Crystal	Space group	System	Theory	Remark	Formation energy [eV/atom]
C15 TiCo2	Fd-3m	-	vdW-DF-cx	doubtful: it includes the strain energy of another functional's geometry	-0.37
Cu3Ag3In2	R-3m	1 + 1 superlattice	MACE-MPA-0 (machine-learned potential)	-	0.06
Ti4CrWGa4	P4/m	-	DFT-LDA	doubtful: it includes the strain energy of another functional's geometry	-0.30
GeInBiSe	P3m1	-	MACE-MPA-0+D3(BJ) (machine-learned potential)	-	-0.13
ordered Zr0.5Ti0.5NiPd	Cmm2	2 + 2 superlattice	MACE-MPA-0 (machine-learned potential)	-	-0.49
VCoSiGe	Pmm2	1 + 1 superlattice	r²SCAN	-	-0.21
ordered CoAl0.5Ga0.5Ge	P21/c	2 + 2 superlattice	PET-OMat-S (machine-learned potential)	-	-0.26
ordered BaAl0.5Ga0.5SnH	P3m1	1 + 1 superlattice	AM05	doubtful: it includes the strain energy of another functional's geometry	-0.57
ordered Mg0.25Hg0.25Cd0.5Se	I-4	1 + 1 superlattice	r²SCAN	-	-0.80
IrTeF	P3m1	-	r²SCAN	doubtful: it includes the strain energy of another functional's geometry	-0.76
Pd2CuNiIn4Bi2	P3m1	1 + 1 superlattice	r²SCAN	-	-0.14
Ni2Pd2GeSi	P4mm	1 + 1 superlattice	MS2	doubtful: it includes the strain energy of another functional's geometry	-0.33
NbAg	Cmme	-	DFT-LDA	doubtful: it includes the strain energy of another functional's geometry	0.08
ordered Fe3Si0.5Ge0.5	Pm-3	1 + 1 superlattice	DFT-LDA	-	-0.22
NaSrSb	F-43m	-	WC	-	-0.79
NiHgGa	P42/mmc	-	PET-OMat-S (machine-learned potential)	-	-0.04